Simulation summary

beta-gallium monosulfide, tellurium incorporated on the sulfur sublattice (Te_S), sublattice concentration 1/16 by PET-OMat-S+D3(BJ) (machine-learned potential) → substitution energy 1.16 eV
YSc3In2N6 [C2], Si substituting for N (site 1 of 3), 1 in 18 by SevenNet-l3i5 (machine-learned potential) → substitution energy 4.09 eV